Simulation summary

Q: What does r²SCAN+rVV10 give for monolayer GaSe on ZrN(100) (remark: the sheet didn't stay whole)?
A: The unrelaxed work of separation is 1.22 J/m², the spacing is 2.89 Å, the work function of the contact is 2.20 eV and the change of vacuum level on adding the sheet is 1.66 eV.

Q: What does HSE06 with r²SCAN's spin-orbit shift give for 1L-InSe/1L-ZnPS3?
A: The computed lower sheet's gap is 3.43 eV and the computed upper sheet's gap is 2.39 eV.

Task: estimate the r2SCAN result for amorphous BLaO3 on top of 4H-SiC (remark: a learned potential made the glass).
Answer: insulator density 4.72 g/cm³ and insulator's optical permittivity 3.30

Task: estimate the PBEsol result for Hf3Nb2Al3N (P63/mcm).
Answer: net magnetic moment 0.00 μB per atom